Simulation summary

H-terminated Si(100)-(2×1) (one H per dimer atom), etch step (*Si)2(*SiH)Si(CH3) + H2O(g) → (*Si)2Si(CH3)(OH) + *SiH2 (H2O breaking the Si-Si dimer bond), cell area 1.18 nm²; HSE06-D3(BJ)//r²SCAN+rVV10 with a ωB97M-V cluster correction (remark: not checked against measurements); adsorption energy before reaction (negative if bound) -0.18 eV; reaction energy (from the separated reactants to the product) -0.80 eV
α-cristobalite SiO2(101) with 4.9 single silanols per nm², reaction O-H* + Cu(dmap)2 → O-Cu(dmap)* + Hdmap (first ligand exchange; dmap = 1-dimethylamino-2-propoxo), 1.63 nm² cell; HSE06-D3(BJ)//r²SCAN+rVV10 (remark: not checked against measurements); adsorption energy before reaction (negative if bound) -1.97 eV; reaction energy (from the separated reactants to the separated products) -0.49 eV; reaction energy (from the separated reactants to the separated products, at the best site found) -0.80 eV; reaction energy (from the separated reactants to the adsorbed products, before desorption) -1.91 eV; desorption energy of the gaseous product 1.42 eV